DFT results

corundum-type indium oxide(0001) surface, 4.8 Å film by PBE (remark: doubtful: it includes the strain energy of another functional's geometry) => surface energy γ 1.28 J/m²
Fe, (111) film, about 8 Å thick, with Mn for the outermost Fe by PW91 => work function φ 3.73 eV
Al1 Co1 Fe2 [P4/mmm, tetragonal] by EAM (force field) (remark: doubtful: it relaxed to a cell whose proportions differ from the given one's by over 8%) => Voigt–Reuss–Hill shear modulus 55.17 GPa, Young's modulus E in the Hill approximation 145.0 GPa, c11 194.7 GPa, c12 124.3 GPa, c13 113.4 GPa, c33 127.5 GPa
Ag2 Al5 Ni1 [Pmm2, orthorhombic] by MACE-MPA-0 (machine-learned potential) => lowest zone-center optical phonon frequency (negative if imaginary) 53.90 cm^-1
Al5 Zn2(100) surface [C2/m, monoclinic], 9.4 Å film by PBE => work function φ 3.99 eV
C49 zirconium disilicide(001) surface, 7.3 Å film by r2SCAN => work function φ 4.33 eV; vs observed: ZrSi2 (Cmcm): work function = 3.95 eV
Mo1 Nb1 S4, sheet by PBE (remark: doubtful) => N(E) within ~0.4 eV of E_F 0.459 states/eV per atom
C1 N2 Ti3 [P3̄m1, trigonal], N_C[0], 24-atom cell by PBE => mean radial displacement of the defect's first coordination shell (positive outward) 0.008 angstrom, maximum host-atom displacement 0.014 angstrom
boron arsenide [Fmm2, orthorhombic] by PBE (remark: doubtful: it includes the strain energy of another functional's geometry) => formation energy 0.37 eV per atom
BaAgAs [P63/mmc], (11-20) surface, 9.1 Å film by HSE06 => VBM depth below vacuum 3.63 eV
Cd1 Ge2 Mg1 O6 [R3, rhombohedral] by r²SCAN+rVV10 (remark: doubtful: it includes the strain energy of another functional's geometry) => formation energy -2.07 eV per atom
delta-titanium hydride(111) surface, 7.7 Å film by SevenNet-l3i5 (machine-learned potential) => surface energy γ 0.82 J/m²
HfTiSi2 [P21/m], (010) surface, 7.4 Å film by r2SCAN => work function φ 3.75 eV
bismuth telluroiodide [P3m1, trigonal], sheet, 1 layer by PBE+D4 (remark: doubtful) => VBM depth below vacuum 5.54 eV
Fe2 Mn1 Ni3(001) surface [P2/m, monoclinic], 12.2 Å film by PBEsol => work function φ 5.00 eV
Au1 Cu1 Sn8(100) surface [C222, orthorhombic], 12.9 Å film by PBEsol => nearest-neighbor distance averaged over all atoms 2.700 angstrom, slab thickness d between the centres of the outermost atoms 11.96 angstrom, shortest nearest-neighbor distance 2.620 angstrom
Cs4 F5 Rb1 [C2/m, monoclinic] by PET-MAD-S 1.6 (machine-learned potential) (remark: without LO-TO splitting) => highest-frequency Γ mode without LO–TO splitting 212 cm^-1
NaLi3Cu4O4 [Imm2] by r2SCAN => average electron effective mass 0.65 m₀
PbSnSe2 [R-3m], Bi substituting for Pb, 1 in 7 by MACE-MPA-0 (machine-learned potential) => ΔE_sub 0.54 eV
BaMg2N2, (110) film, about 11 Å thick (on the ordered crystal's own axes) by PBE => N(E) within ~0.2 eV of E_F 0.094 states/eV per atom
Al1 Ga1 N2 [P4̄m2, tetragonal] by LDA => directionally averaged hole effective mass (harmonic mean) 0.560 m₀
h-magnesium oxide(101̄0) surface [P6₃/mmc, hexagonal], 15.1 Å film by PBEsol => electron affinity (EA) 2.16 eV; vs observed: MgO (Fm-3m): electron affinity = 1.2 eV
MoS2, neutral S vacancy in a sheet, 36-atom cell by PBE => VBM depth below vacuum 5.83 eV
F12 Mn1 Sb2, Sn_Sb in a sheet, 16.7% Sn by r2SCAN => z_max − z_min of the atomic positions 7.341 angstrom, average nearest-neighbor distance at the 6-coordinate dopant site 1.992 angstrom, per-atom area change ΔA/A_0 0.152 %
Ti2CN [R-3m], (11-20) surface, 9.1 Å film by PBEsol (remark: doubtful: it includes the strain energy of another functional's geometry) => surface energy γ 3.47 J/m²
zinc monoarsenide(010) surface [Pbca, orthorhombic], 11.0 Å film by vdW-DF2 => VBM depth below vacuum 4.98 eV
Co4 Ru1 Si10 [C2/m, monoclinic], Pd_Co (site 1 of 2), 1 in 8 by LDA => N(E) within ~0.4 eV of E_F 0.397 states/eV per atom
Ge4 Ni7 Pd1 Si4 [Pm, monoclinic] by r²SCAN+rVV10+SOC => N(E) within ~0.4 eV of E_F 0.293 states/eV per atom
Sn2Ge3Se2Te3 [Cm] by PBEsol => a-axis lattice constant 21.92 angstrom, unit-cell parameter b 4.172 angstrom, c 6.006 angstrom, ρ 6.248 g/cm³, nearest-neighbor distance averaged over all atoms 2.767 angstrom, angle β between the conventional lattice vectors a and c 105.4 deg
TaNbO5 [Pmn21], N substituting for O (next to 2 Nb and 1 Ta), 1 in 20 by PW91 (remark: doubtful: it includes the strain energy of another functional's geometry) => ΔE_sub 4.27 eV
In2 S2 Se1 [Cc, monoclinic] by HSE03 => calculated largest spacing between adjacent energy levels near the Fermi level 2.244 eV, calculated gap between the highest occupied and lowest unoccupied levels 2.244 eV
strontium cerate [P3m1, trigonal], V_Sr[0], under -1.5% of biaxial strain in the (0001) plane (on the ordered crystal's own axes), 45-atom cell, from the pure elements by PBE => defect formation energy 8.49 eV